Calculated properties

the (10-10) alpha-NaFeO2-type potassium bismuth disulfide surface (d_slab = 10.8 Å) was studied in PBE, where its surface energy per unit area equals 0.54 J m⁻².